Simulation summary

When the band of the umbrella of CH3 bonded to N (6 modes per cell) at the reacting site after the step Ge-O-H* + Hf(NMe2)4 → Ge-O-Hf(NMe2)3* + HNMe2 (earlier: GeCl4 binds at O-H and loses Cl as HCl, then H2O replaces the grafted group's Cl with OH, releasing HCl (three times)) on α-cristobalite SiO2(101) slab bearing 4.9 single silanols (≡Si-OH) per square nanometer of surface (1.6 nm² per periodic cell) is calculated with r²SCAN+rVV10 (remark: such values missed their lab check in r2SCAN+rVV10; the product may have lower forms), the harmonic wavenumber (intensity-weighted mean) is 1448 cm-1 and the harmonic wavenumber with D in place of H is 1099 cm-1.